Calculated properties

compound, symmetry, system, theory, remark, result
triclinic ordered Sn0.25Si0.25Ge0.5, P1, "neutral antisite Sn on the Si sublattice (site 4 of 4), simulation box of 32 atoms", r2SCAN, -, calculated widest gap near the Fermi level 0.305 eV; calculated gap between filled and empty levels 0.305 eV
cubic CuIn4AlO8, F-43m, "neutral O vacancy defect (next to 1 Cu and 3 In), simulation box of 28 atoms", PBEsol, -, density of states within about 0.4 eV of the Fermi level 0.282 states/eV per atom; net spin moment of the cell 0.000 μB; largest spin moment on one atom 0.000 μB
rhombohedral Hf4NbC5, R-3m, "P on the C site (site 3 of 3), 1 of 20 replaced", r2SCAN+D3(BJ), doubtful: it includes the strain energy of another functional's geometry, substitution energy 0.93 eV
monoclinic ordered Ta2.5Nb2.5W, C2/m, "vanadium on the Ta site (next to 6 Nb, 6 Ta and 2 W), 1 of 15 replaced", r2SCAN+SOC, -, density of states within about 0.4 eV of the Fermi level 1.118 states/eV per atom
cubic MgZrPdIn, F-43m, -, SOGGA, -, reflectance at 589 nm 46.43 %; refractive index at 589 nm 2.786; extinction coefficient at 589 nm 2.543; refractive index at 193 nm 1.242; extinction coefficient at 193 nm 2.324
orthorhombic ScPoBr, Pmmn, "ultrathin sheet, 1L nanosheet", PET-MAD-S 1.6+D3(BJ) (machine-learned potential), -, formation energy -1.48 eV/atom
rhombohedral Na2Mn3Cl8, R-3m, "I on the Cl site (3-fold site), 1 of 16 replaced", mBJ, -, net spin moment of the cell 30 μB; largest spin moment on one atom 4.480 μB
La2MnIr4As3, P-4m2, "P substituting for As (4-fold site), 1 in 9", PBEsol+DMFT, not the ground state, largest lasting moment of a d shell in the paramagnet 3.347 μB; largest instantaneous moment of a d shell 3.548 μB
triclinic Ca3Ga3Si, P-1, "neutral Ca vacancy defect (8-fold site), simulation box of 28 atoms", HSE06, -, density of states within about 0.4 eV of the Fermi level 0.379 states/eV per atom
trigonal SrRuAlO6 (11-20), P312, 10.0 Å thin film, HSEsol, -, net magnetic moment 0.11 μB/atom
SrMgZn, P4/nmm, "(101) surface, 7.9 Å film", r2SCAN, -, density of states within about 0.2 eV of the Fermi level 0.737 states/eV per atom
tetragonal LaCo2SiP, I4mm, "neutral P vacancy defect, simulation box of 25 atoms", HSE06, -, density of states within about 0.4 eV of the Fermi level 0.350 states/eV per atom; spin polarisation near the Fermi level 5.11 %; net spin moment of the cell 13.22 μB; largest spin moment on one atom 1.599 μB
triclinic LaY5Sb4As2, P1, -, r2SCAN, -, density 5.814 g/cm³; mean distance to the nearest neighbour 3.009 Å; lattice constant a 7.507 Å; lattice constant b 7.531 Å; lattice constant c 7.536 Å; mean distance from Sb to its 6 nearest neighbours 3.108 Å
tetragonal Rh5Cu, P4/mmm, -, r2SCAN+rVV10+SOC, -, density of states within about 0.2 eV of the Fermi level 1.253 states/eV per atom
monoclinic Hf2Zr4Nb2CN7, C2/m, close dopant pair, r2SCAN+D3(BJ)-ATM, doubtful, interaction energy of the pair (negative for attraction) 0.100 eV
La4Pd3PtP2As2O4, Fmm2, -, HSE06, -, calculated band gap 0.00 eV
PtPd8As2, P-1, "neutral Pd vacancy (next to 3 As, 8 Pd and 2 Pt), 33-atom cell, from the pure elements", r2SCAN, -, formation energy 0.88 eV
monoclinic YScO4, Cm, "Lu on the Y site, 1 of 4 replaced", HSE06, -, calculated widest gap near the Fermi level 5.380 eV; calculated gap between filled and empty levels 5.380 eV
triclinic Rb3RhF6, P-1, "Ti on the Rh site, 1 of 4 replaced", N12, -, net spin moment of the cell 1.002 μB; largest spin moment on one atom 0.811 μB
rhombohedral Ca2ZrPbO6, R3, "S on the O site (site 1 of 2), 1 of 24 replaced", LDA, doubtful: it includes the strain energy of another functional's geometry, substitution energy 3.77 eV
orthorhombic Mg3Y2Cu2, Cmmm, -, WC, -, density of states within about 0.4 eV of the Fermi level 0.697 states/eV per atom
tetragonal Ag3Hg2In3Se8, P-4, -, r2SCAN+D4, doubtful: the gap is so narrow that the bands may be crossed or inverted, calculated band gap 0.11 eV
scheelite-type ZrGeO4, -, "Ni on the Zr site, 1 of 4 replaced", r2SCAN, -, substitution energy 11.81 eV
trigonal Ba3AlSn2O9, P-3m1, "neutral Ba vacancy defect (site 1 of 2), simulation box of 30 atoms", r2SCAN, -, mean outward shift of the defect site's first shell of neighbours 0.030 Å; largest shift of a host atom 0.089 Å